* SnTe (P63/mmc): r²SCAN-L density of states within about 0.4 eV of the Fermi level 0.197 states/eV per atom
* CaSi2Zn2 (I4/mmm): optB88-vdW density of states within about 0.4 eV of the Fermi level 0.223 states/eV per atom
* AgPd (P4/mmm), 3 + 3 superlattice: DFT-LDA density of states within about 0.4 eV of the Fermi level 0.928 states/eV per atom
* GaIn5S8 (I-4): v2-sregTM density of states within about 0.4 eV of the Fermi level 0.258 states/eV per atom
* GeNb4Se4Si3 (I-42m): DFT-LDA density of states within about 0.4 eV of the Fermi level 0.459 states/eV per atom
* AgCd3Nb6 (Amm2): HSE06 hybrid DFT density of states within about 0.4 eV of the Fermi level 0.442 states/eV per atom
* hcp Re: WC density of states within about 0.4 eV of the Fermi level 0.859 states/eV per atom
* KTiF2Br2 (P4/mmm): r2SCAN meta-GGA (remark: doubtful: the run may have ended in a false, metastable or unconverged electronic or spin state) density of states within about 0.4 eV of the Fermi level 0.374 states/eV per atom, highest zone-centre vibration of the computed cell 526.6 cm⁻¹
* Nb3Ta2V (R-3m): r²SCAN-L density of states within about 0.4 eV of the Fermi level 1.071 states/eV per atom, energy of mixing from TaV2 and TaNb2 in the Fd-3m structure 20.42 meV/atom
* P3Y2Zr (Fmmm): HISS density of states within about 0.4 eV of the Fermi level 0.216 states/eV per atom
* NiTa2 (Fmmm): rVV10 density of states within about 0.4 eV of the Fermi level 0.968 states/eV per atom
* MnPtNi2 (I-4m2): r2SCAN meta-GGA density of states within about 0.4 eV of the Fermi level 0.861 states/eV per atom, spin polarisation near the Fermi level -53.58 %, highest zone-centre vibration of the computed cell 261.0 cm⁻¹, largest spin moment on one atom 3.815 μB
* MoPt3Zn2 (P4/mmm): r2SCAN meta-GGA density of states within about 0.4 eV of the Fermi level 0.424 states/eV per atom
* AuSrZn3 (Fmm2): vdW-DF density of states within about 0.4 eV of the Fermi level 0.486 states/eV per atom
* AlFe8Ga2Zn (P-1): DFT-LDA density of states within about 0.4 eV of the Fermi level 0.479 states/eV per atom, spin polarisation near the Fermi level -16.17 %, largest spin moment on one atom 2.380 μB
* Co2CrNi2 (C2/m): DFT (PBEsol) (remark: doubtful) density of states within about 0.4 eV of the Fermi level 1.267 states/eV per atom, spin polarisation near the Fermi level -29.74 %, shear modulus (Hill average) 127.8 GPa, Young's modulus (Hill average) 325.4 GPa, highest zone-centre vibration of the computed cell 284.1 cm⁻¹, largest spin moment on one atom 1.201 μB
* Ba4Ge4MnZn3 (I-42m): DFT-LDA density of states within about 0.4 eV of the Fermi level 0.357 states/eV per atom, spin polarisation near the Fermi level -2.70 %, largest spin moment on one atom 3.581 μB
* Si6GeCSn4 (C2), +2.4% biaxial strain in the (001) plane: OFR2 density of states within about 0.4 eV of the Fermi level 0.140 states/eV per atom
* BaCa3Zn4Ge4 (C2/m), -2.4% uniaxial strain along [001]: r²SCAN+SOC density of states within about 0.4 eV of the Fermi level 0.202 states/eV per atom, energy relative to the unstrained cell 5.690 meV/atom, uniaxial stress, positive in tension -3.253 GPa
* CoPd2RuSi2 (P-4m2): WC density of states within about 0.4 eV of the Fermi level 0.805 states/eV per atom, spin polarisation near the Fermi level -43.50 %, largest spin moment on one atom 1.199 μB
* Co2NiRuSi8 (P4/mmm), +1% biaxial strain in the (001) plane: rSCAN (remark: doubtful) density of states within about 0.4 eV of the Fermi level 0.336 states/eV per atom
* Co2GaNb (I4/mmm): DFT (PBEsol) density of states within about 0.4 eV of the Fermi level 0.502 states/eV per atom, spin polarisation near the Fermi level 12.45 %, highest zone-centre vibration of the computed cell 252.7 cm⁻¹, largest spin moment on one atom 1.012 μB
* CoNi2Cu3Sn6 (R-3): r²SCAN+rVV10 density of states within about 0.4 eV of the Fermi level 0.470 states/eV per atom, energy of mixing from NiCuSn2 and CoCuSn2 in the P-3m1 structure 0.545 meV/atom
* NiPd2Sc6Zn3 (Cmmm): AM05 density of states within about 0.4 eV of the Fermi level 0.738 states/eV per atom